Calculated properties

Task: estimate the r2SCAN ΔSCF on r2SCAN+rVV10 geometries result for an I atom (in I3Ti; bonded to Ti, and to Co of the surface) of reacted TiI4 (split into I3Ti (on Co and Si) and I (on Co and Si)) on CoSi₂(111) (bare, Si-Co-Si termination) (adsorbate coverage of 0.91 per nm²) (remark: its lab check passed, but had no case like this; other products may be lower).
Answer: E_B(I 3d5/2) (E_F = 0, calibrated to one experimental line) 619.62 eV